First-principles data

Within r²SCAN+rVV10, a shorted capacitor of wurtzite GaN (0001) between VO2-ended SrVO3(001) electrodes (8 cation planes thick, cubic perovskite SrVO3 strained to fit the film, abrupt single-domain model) (remark: not checked against measurements; an electrode reconstructed; sensitive to spin; a band edge is near the Fermi level in r2SCAN+rVV10, so carriers may spill into the film) is found to have a D (mid-film) of 125.1 μC/cm².
Within r2SCAN, an O atom (bonded to 3 In and 1 Zn; 3.69 Å from the defect) at interstitial H (charge -1; as a hydroxyl; nearest metals Zn at 2.2 Å, Zn at 2.5 Å, Zn at 2.6 Å, In at 2.8 Å and In at 2.9 Å) in In-Zn-O in the amorphous phase (In:Zn at. ratio 1:2) (remark: such values missed their lab check; a learned potential made the glass; it may ionize in a larger cell; metals trap two of the electrons, and in HSE06 such forms are almost never as stable as charge +1) is found to have a C_Q(¹⁷O) of 3.58 MHz and a quadrupolar asymmetry parameter η<sub>Q</sub> of 0.50.
HF-induced splitting of Y(OH)<sub>2</sub>(H<sub>2</sub>O)-OY(OH)<sub>2</sub>(H<sub>2</sub>O) (Y<sub>2</sub>O<sub>3</sub> model cluster) at its Y–O bond under aqueous conditions (3 added explicit waters, c(etchant) = 1 mol/L, via initial addition of the new group to the metal) was studied in ωB97M-V/SMD//B3LYP-D4 (remark: this method missed its lab check; includes the metal's uptake of water; the metal may hold too few waters; forms with a further bridge, which can be much lower, were left out), where its ΔG of the product complex vs. separated reactants (25 °C) equals -102.1 kJ/mol.
a 3-atom Bi cluster on bare CoSi<sub>2</sub>(111), ending in a Si-Co-Si trilayer (lowest-energy non-flat-lying structure) was studied in r²SCAN+rVV10, where its minimum Bi–Bi distance within the cluster equals 2.98 Å, its minimum distance to surface Si atoms equals 2.66 Å, its Bader charge transfer from the cluster to the support (positive when the cluster loses electrons) equals 0.44 e, its Hirshfeld net spin population N↑ − N↓ of the cluster equals 0.7 μB and its binding energy of the cluster to the surface, relative to the free cluster in the same frozen geometry (positive if bound) equals 5.17 eV.
Within rev-vdW-DF2 on r²SCAN+rVV10 geometries, one Ar atom in glassy CaMgSi<sub>2</sub>O<sub>6</sub> (deepest energy well in a single cell, centered 2.59 Å from the closest atom of the undisturbed matrix, with a closest contact of 2.83 Å between Ar and O) (remark: not checked against measurements; a learned potential made the glass) is found to have a solution energy E<sub>sol</sub> (gas-phase reference, negative = bound) of 0.43 eV.
Within r²SCAN+rVV10 with spin–orbit coupling, substitutional Al on the W site next to S vacancy in freestanding 2H-WS<sub>2</sub> monolayer (remark: such values missed their lab check) is found to have a (1+/0) thermodynamic transition level above the valence band edge of -0.13 eV, a donor ionization energy (1+/0) of 1.84 eV, a defect level ε(+1/0) with respect to the vacuum level of -5.85 eV, an acceptor ionization energy (0/1−) of 0.84 eV, a (0/1−) thermodynamic transition level below the conduction band edge of 0.87 eV and a defect level ε(0/-1) with respect to the vacuum level of -4.88 eV.
An O atom (bonded to 4 Zn; 3.09 Å from the defect) at an O vacancy holding one H (charge +1; as H on metal; the missing O was bonded to 1 In and 3 Zn; nearest metals Zn at 2.0 Å, Zn at 2.2 Å, In at 2.6 Å, Zn at 2.7 Å and Zn at 3.2 Å) in amorphous In-Zn oxide (In:Zn = 1:5) was studied in LAK on r²SCAN geometries (remark: such values missed their lab check; a learned potential made the glass; the sign means little, as η is near 1), where its C_Q(¹⁷O) equals 2.35 MHz.
Within HSE06 on r²SCAN geometries, a Ga atom (bonded to 5 O; 3.85 Å from the defect) at an O vacancy (charge 0; the missing O was bonded to 3 Ga; nearest metals Ga at 1.3 Å, Ga at 1.8 Å, Ga at 2.9 Å, Zn at 3.4 Å and Ga at 3.5 Å) in Ga-Zn-O in the amorphous phase (Ga:Zn at. ratio 2:1) (remark: such values missed their lab check; a learned potential made the glass; includes a lasting rearrangement of the glass) is found to have a ⁷¹Ga quadrupolar coupling constant C_Q of -11.2 MHz.
Within BEEF-vdW on rev-vdW-DF2 geometries, an ordered monolayer of the carboxylic acid C12H25NO2 (R-COOH → RCOO* + ½ H2, R = 11-aminoundecyl) on clean Rh(111) (molecules packed at 4.6 per nm², 2 to a cell) (remark: this kind of calculation missed its lab check; such changes were mostly too negative) is found to have a work function change upon coating of -2.07 eV.
A top Hf atom (originally bonded to 6 F) carrying 4 NMe2 (the surface has 4 F fewer) on (-111) HfF<sub>4</sub> surface (1.78 nm² surface cell) was studied in r²SCAN+rVV10 (remark: a state may be metastable), where its net Bader charge on the Hf atom equals 2.44 e, its combined Bader charge of the ligands equals -2.12 e, its displacement of the Hf atom away from the surface equals 1.15 Å, its bond length from the Hf atom to its nearest bonded surface atom equals 2.32 Å and its number of unbroken bonds between the Hf atom and the surface equals 1.
Within HSE06, a silver-for-zirconium substitution in monoclinic zirconium oxide (space group P2<sub>1</sub>/c) (charge 0, spin 1/2, about C1 symmetry, nucleus: Zr with 7 O at 2.08 to 2.18 Å, 2.08 Å from the atom with the most spin) (remark: a lower, rearranged state exists; the isotropic part lacks core polarization) is found to have an anisotropic component (A∥ − A<sub>iso</sub>)/2 of the ⁹¹Zr hyperfine tensor of -0.49 MHz.
The band of the scissor of CH2 bonded to C and three Ru (one mode per cell) at the reacting site after the step ZnEt2 → ZnEt* + Et* on clean Ru(0001) (cell area 1.0 nm²) was studied in r²SCAN+rVV10 (remark: not checked against measurements; the product may have lower forms), where its out-of-plane IR intensity per cell equals 0.0 km/mol.